{"compound": "AuBa2PtZn", "space_group": "No. 11", "method": "r2SCAN meta-GGA", "reflectance at a wavelength of 450 nm [%]": 41, "reflectance at a wavelength of 550 nm [%]": 44, "reflectance at a wavelength of 633 nm [%]": 48, "reflectance at a wavelength of 650 nm [%]": 50}